| formula | space group | case | method | remark | result |
|---|---|---|---|---|---|
| GaCdPd4 | P1 | - | HSE06 | - | N(E) within ~0.4 eV of E_F 0.237 states/eV per atom; mixing enthalpy with respect to C2/m Pd2Cd and C2/m Pd2Ga 6.004 meV/atom |
| Si5C | P-4m2 | neutral Si vacancy (site 3 of 6), 48-atom simulation cell | PBEsol | doubtful | N(E) within ~0.4 eV of E_F 0.162 states/eV per atom |
| CrV5 | P6_3/mmc | - | r2SCAN+rVV10 | - | N(E) within ~0.4 eV of E_F 0.619 states/eV per atom |
| Al2GaCo3 | P4/mmm | - | HSE06 | - | N(E) within ~0.4 eV of E_F 0.287 states/eV per atom |
| Ga5N4As | R3m | substitutional C impurity at the N site (site 2 of 4), 1 in every 16 substituted | PBEsol | - | N(E) within ~0.4 eV of E_F 0.094 states/eV per atom |
| AlZnVTi3C2 | Cm | - | r2SCAN | - | N(E) within ~0.4 eV of E_F 0.466 states/eV per atom; mixing enthalpy with respect to P-6m2 V4ZnAlC2 and P-6m2 Ti4ZnAlC2 -6.516 meV/atom |
| Zr2N | P-3m1 | neutral C interstitial, 27-atom cell | r2SCAN+SOC | - | N(E) within ~0.4 eV of E_F 0.595 states/eV per atom |
| cubic perovskite OsBaO3 | - | neutral Ba vacancy, 35-atom simulation cell | PBEsol | - | N(E) within ~0.4 eV of E_F 0.674 states/eV per atom; spin polarisation of the electronic states near the Fermi level 1.57 %; max. atomic spin moment m_s 0.214 μB |
| V2ZnO4 | P3m1 | neutral O vacancy (site 5 of 12), 42-atom simulation cell | PBEsol | - | N(E) within ~0.4 eV of E_F 0.482 states/eV per atom; spin polarisation of the electronic states near the Fermi level 38.54 %; net spin magnetic moment per cell 14.28 μB; max. atomic spin moment m_s 1.577 μB |
| NiAs-type aluminum phosphide | - | - | LAK | - | N(E) within ~0.4 eV of E_F 0.136 states/eV per atom |
| La2Pd5Zn2 | P4/mmm | - | r2SCAN+SOC | - | N(E) within ~0.4 eV of E_F 0.428 states/eV per atom |
| Pd4Cu3As | I4/mmm | Ge substituting for As, 1 in 4 | r2SCAN | - | N(E) within ~0.4 eV of E_F 0.375 states/eV per atom |
| Pt2SrBa3O9 | P-3m1 | substitutional K impurity at the Ba site (9-fold site), 1 in every 6 substituted | BEEF-vdW | - | N(E) within ~0.4 eV of E_F 0.693 states/eV per atom |
| VTi2HfN4 | P4mm | substitutional O impurity at the N site (next to 1 Hf and 5 Ti), 1 in every 16 substituted | OFR2 | - | N(E) within ~0.4 eV of E_F 0.546 states/eV per atom |
| AuPd | Pmma | - | HSE12s | - | N(E) within ~0.4 eV of E_F 0.401 states/eV per atom |
| AgMg5CaSr | Pm | - | HSE06 | - | N(E) within ~0.4 eV of E_F 0.415 states/eV per atom |
| W3Ni2N | P4132 | neutral W vacancy, 24-atom cell | PBEsol | - | N(E) within ~0.4 eV of E_F 0.699 states/eV per atom |
| MgAu5Ag2 | C2/m | - | r2SCAN+SOC | - | N(E) within ~0.4 eV of E_F 0.278 states/eV per atom |
| Al2VTi4C3 | R3m | neutral Ti vacancy (site 3 of 4), 40-atom simulation cell | r2SCAN | - | N(E) within ~0.4 eV of E_F 0.371 states/eV per atom |
| ZrPt2Ag | I4/mmm | - | HSE06 | - | N(E) within ~0.4 eV of E_F 0.302 states/eV per atom |
| InAu2Ni2 | C2/c | substitutional Sn impurity at the In site, 1 in every 6 substituted | r2SCAN+SOC | - | N(E) within ~0.4 eV of E_F 0.621 states/eV per atom |
| SnNiIn | F-43m | - | PBEsol | - | N(E) within ~0.4 eV of E_F 0.381 states/eV per atom |
| CuCaO2 | P4/mmm | substitutional vanadium impurity at the Cu site, 1 in every 8 substituted | HSE06 | - | N(E) within ~0.4 eV of E_F 0.081 states/eV per atom; net spin magnetic moment per cell 0.004 μB; max. atomic spin moment m_s 0.643 μB |
| Co3ZrB2 | R-3m | substitutional Ti impurity at the Zr site (site 1 of 2), 1 in every 6 substituted | r2SCAN | - | N(E) within ~0.4 eV of E_F 0.510 states/eV per atom |
| Pd4LaSe2 | P4_2/mnm | substitutional Te impurity at the Se site, 1 in every 8 substituted | HSE06 | - | N(E) within ~0.4 eV of E_F 0.353 states/eV per atom |
| infinite-layer SrCuO2 | P4/mmm | F substituting for O, 1 in 16 | HISS | - | N(E) within ~0.4 eV of E_F 0.124 states/eV per atom |
| Sr2Pd3AgBi4 | P-4m2 | neutral Ag interstitial, 30-atom cell | HSE06 | - | N(E) within ~0.4 eV of E_F 0.352 states/eV per atom |
| NiHf6Se2 | P31m | neutral Hf vacancy (11-fold site), 27-atom simulation cell | r2SCAN | - | N(E) within ~0.4 eV of E_F 0.604 states/eV per atom |
| trivanadium tetrasulfide (V3S4) | P6_3/m | - | LDA | - | N(E) within ~0.4 eV of E_F 0.595 states/eV per atom |
| AlTa2C MAX phase | P6_3/mmc | substitutional Sb impurity at the Al site, 1 in every 8 substituted | r2SCAN+SOC | - | N(E) within ~0.4 eV of E_F 0.361 states/eV per atom |
| Pt2NiCo8 | Cm | - | r2SCAN+rVV10 | - | N(E) within ~0.4 eV of E_F 0.841 states/eV per atom; spin polarisation of the electronic states near the Fermi level -69.82 %; max. atomic spin moment m_s 2.056 μB |
| Sn4Pd3 | C2/m | - | PBEsol | - | N(E) within ~0.4 eV of E_F 0.362 states/eV per atom |